Simulation summary

According to r2SCAN+D3(BJ), Mo$_{3}$WSTe$_{7}$ in Pm, #6 has a volume of 24.8 Å³ per atom.

At the PET-MAD-S 1.6 (machine-learned potential) level, Ga$_{2}$PdLi in Fm-3m, #225 ((001)-plane biaxial strain: +2.4%, cell clamped out of plane) shows a lowest optical phonon at the zone centre (negative if imaginary) of 117.0 cm⁻¹.

According to DFT (PBE), hexagonal zinc selenide (uniaxially strained by +1.6% along [0001]) has a mean transverse strain of -0.347 %.

At the GW (G0W0@PBE) level, ordered Sn$_{0.25}$Si$_{0.75}$O$_{2}$ in Cmmm, #65 (uniaxially strained by +2.4% along [100]) shows a theoretical band gap of 5.58 eV.

According to DFT (PBEsol), Ag4PdNiSn2 in Pm (+3% biaxial strain in the (001) plane, other dimensions held) has a mean distance to the nearest neighbour of 2.839 Å, a shortest distance from Sn to its first shell of neighbours of 2.795 Å and a longest distance from Sn to its first shell of neighbours of 3.043 Å.

At the PBEsol+D3 level, 14H-silicon carbide (pressure: 5 GPa) shows a theoretical smallest direct gap of 2.867 eV. Measurements on SiC (3C, F-43m) at ambient pressure find a smallest direct gap of 6.0 eV (298 K).

At the SCAN level, In$_{4}$ISe$_{2}$S in Cm, #8 (pressure: 1 GPa) shows a density of states within about 0.2 eV of the Fermi level of 0.455 states/eV per atom.

At the DFT (PBEsol) level, NiCo$_{2}$Fe$_{2}$ in R3m, #160 (uniaxially strained by -1.5% along [11-20]) shows a lattice constant c of 30.55 Å, a density of 8.985 g/cm³, a mean distance to the nearest neighbour of 2.423 Å, a shortest distance from Ni to its first shell of neighbours of 2.428 Å, a longest distance from Ni to its first shell of neighbours of 2.479 Å and a mean transverse strain of 0.510 %.